PbGeSO6 (P312) / MACE-MPA-0 (machine-learned potential) / formation energy per atom -1.3 eV per atom
wurtzite CdSe (P63mc) / PBE0-1/3 / calculated minimum direct energy gap 2.721 eV; vs measured: band gap = 1.73 eV (wurtzite, at Γ)
TaAu2 (P6/mmm) / DFT-PBEsol / formation energy per atom -0.1 eV per atom
CoAu2Al2 (I4/mmm) / EAM (force field) / C44 32.06 GPa / Poisson's ratio (Hill) 0.382 / longitudinal wave velocity of the polycrystalline aggregate 3.753 km/s / polycrystalline transverse sound velocity 1.642 km/s / Debye temperature derived from elastic moduli 220.0 K